Computed values

interstitial hydrogen at the (101)/[010] symmetric tilt boundary in θ-phase CuAl$_2$ (most stable site, one solute atom per 0.92 nm²) was studied in DFT (r2SCAN) (remark: a lower structure of the clean boundary exists), where its r$_{min}$(H–Al) measured from the solute equals 1.66 Å, its atoms-in-molecules (AIM) charge of the H solute atom equals -0.95 e and its Voronoi volume V$_V$ of solute H equals 12.0 Å³.
an interstitial H solute at the [001] Σ5 (210) symmetric tilt grain boundary in L1₂-structured Al$_3$Sc (most stable site, one solute atom per 1.12 nm²) was studied in DFT (r2SCAN), where its r$_{min}$(H–Al) measured from the solute equals 1.79 Å, its r$_{min}$(H–Sc) measured from the solute equals 2.04 Å and its Voronoi volume V$_V$ of solute H equals 12.0 Å³.